First-principles data

crystal & symmetry & case & functional & remark & result & measured \\
\hline
La2AgHg & Fm-3m & - & PET-OMAD-S (machine-learned potential) & - & modulus of rigidity (Hill average) 5.97 GPa; modulus of elasticity (Hill average) 17.29 GPa; C11 55.89 GPa; C12 55.15 GPa; C44 18.16 GPa; polycrystalline Poisson's ratio ν (Hill average) 0.448 & - \\
V4TiC5 & R-3m, #166 & - & PET-OMAD-S (machine-learned potential) & - & average volume per atom 8.9 Å³/atom & - \\
Pt2AgAuGa4 & Pm & - & HISS+SOC & - & average DOS within approximately ±0.2 eV of the Fermi level 0.200 states/eV per atom & - \\
Mg3HgZnS5 & R3m, #160 & +0.5% biaxial strain in the (11-20) plane & HSE06 & - & calculated min. direct gap 2.223 eV; E_strained − E_unstrained 0.301 meV per atom; average in-plane normal stress (+ tensile, − compressive) 0.502 GPa & - \\
Pd5Cu3 & C2/m, #12 & - & MACE-MPA-0 (machine-learned potential) & doubtful & average volume per atom 14.5 Å³/atom & - \\
CuIn2Bi & R3m & - & r²SCAN & - & lattice parameter a 4.386 Å; cell length c 17.81 Å; volumetric mass density 8.431 g cm⁻³; mean nearest-neighbour distance 2.741 Å; minimum first-shell distance around Bi 2.794 Å; maximum distance from Bi to its first-shell neighbors 3.224 Å & - \\
RhAgP2O8 & C2/m, #12 & +1% biaxial strain in the (001) plane & PBEsol+DMFT & - & maximum PM-phase persistent d-shell moment 0.033 μ_B; maximum equal-time d-shell moment 1.083 μ_B & - \\
TiNi3 & Fm-3m, #225 & - & HSE06 & - & calculated energy band gap 0.00 eV & - \\
alpha-ThSi2-type LaSi2 & I41/amd & - & r²SCAN & - & volumetric mass density 4.945 g cm⁻³; mean nearest-neighbour distance 2.605 Å; lattice parameter a 4.371 Å; cell length c 13.72 Å; average distance from the La site to its 12 nearest neighbors 3.251 Å & density = 5.14 g/cm³ (tetragonal, theoretical density), a = 4.281, c = 13.75 Å (α-ThSi2 type) \\
Na6PO5Br & F-43m, #216 & - & HSE06+BSE & - & exciton binding energy (lowest direct state) 0.987 eV; EX (lowest bright state) 3.005 eV; BSE refractive index at 589 nm 1.729 & - \\
Ni2AgAl3 & P3m1 & - & r2SCAN+rVV10 & - & average volume per atom 13.7 Å³/atom & - \\
YNi3B2 & P6/mmm, #191 & - & vdW-DF2 & - & average DOS within approximately ±0.2 eV of the Fermi level 0.670 states/eV per atom & - \\
V3Ta5 & P4/mmm, #123 & - & r²SCAN & doubtful: two programs disagree under PBEsol & reflectivity R(λ = 589 nm) 44.81 %; RI at 589 nm 2.880; extinction coefficient k at 589 nm 2.412 & - \\
MgLi5 & P-62m, #189 & - & OFR2 & - & calculated energy band gap 0.00 eV & - \\
TiRhCoGe & R3m, #160 & - & r²SCAN & - & maximum local spin moment 1.564 μ_B & - \\
BaCaSn2O6 & P4/mmm, #123 & - & evGW0@r2SCAN & - & calculated min. direct gap 3.603 eV & - \\